Hf3Ni4Si4 in Immm, neutral missing Hf atom (V_Hf) (12-fold site), pure-element reservoirs, 33-atom supercell
functional: r2SCAN-L
remark: doubtful: it includes the strain energy of another functional's geometry
ΔEf: 3.78 eV